trigonal AgInS2 (silver indium disulfide) in P3m1, using the AgInSe2 cell parameters
functional: r²SCAN
remark: without LO-TO splitting
highest optical phonon frequency at Γ: 298 cm-1